Q: What does DFT (r2SCAN) give for SrCaNI [P-6m2]?
A: The electron effective mass is 0.67 m_e.

Q: What does MACE-MPA-0 (machine-learned potential) give for the W-Cr-Mn compound W₃CrMn₈ [P3m1, #156]?
A: The bulk modulus is 214 GPa.